Crystal & Symmetry & System & Method & Result \\
\hline
Fe3Ge & Pm-3m & +0.8% (001) biaxial strain & PBEsol+DMFT & largest lasting moment of a d shell in the paramagnet 1.873 μB; largest instantaneous moment of a d shell 2.365 μB \\
ordered In0.6Al0.4P & I-4m2 & -1% (001) biaxial strain & GFN1-xTB (tight binding) & energy relative to the unstrained cell 1.234 meV/atom; mean in-plane stress, positive in tension -0.807 GPa \\
Tl2SbBi & I-42d & - & r²SCAN & density 7.809 g/cm³; mean distance to the nearest neighbour 2.927 Å; lattice constant a 6.804 Å; lattice constant c 13.59 Å; mean distance from the Tl site to its 4 nearest neighbours 2.945 Å \\
Ta5Cr & C2/m & uniaxial strain ∥ [001]: +2% & BLYP & density of states within about 0.2 eV of the Fermi level 1.260 states/eV per atom \\
Y2CrN & C2/m & - & PBEsol+DMFT & largest lasting moment of a d shell in the paramagnet 4.734 μB; largest instantaneous moment of a d shell 4.767 μB \\
AcInS2 & P21/m & - & r²SCAN & formation energy -1.72 eV/atom \\
VW2 & C2/m & - & r²SCAN & formation energy -0.10 eV/atom \\
ordered Mg0.4Zn0.2Cd0.4O & Imm2 & - & PBEsol+U & calculated smallest direct gap 0.824 eV \\